First-principles data

| Compound | Symmetry | Case | Theory | Remark | Result |
|---|---|---|---|---|---|
| CsCl-type LiAg | Pm-3m | -1% uniaxial strain along [110] | PET-OMat-S (machine-learned potential) | - | strain energy 0.136 meV per atom; tension-positive uniaxial stress -0.232 GPa |
| NaYbS2 | R-3m | -2% uniaxial strain along [0001] | SevenNet-0+D3(BJ) (machine-learned potential) | doubtful: it relaxed to a cell whose proportions differ from the given one's by over 8% | strain energy 0.148 meV per atom; tension-positive uniaxial stress -0.093 GPa |
| MoGeSi | I4mm | +1% biaxial strain in the (001) plane | PBE | - | strain energy 3.470 meV per atom; mean in-plane stress σ_∥ (positive = tensile) 3.986 GPa |
| famatinite Ga0.75Al0.25As | - | +1% biaxial strain in the (100) plane | PET-OMat-S (machine-learned potential) | - | strain energy 1.482 meV per atom; mean in-plane stress σ_∥ (positive = tensile) 1.000 GPa |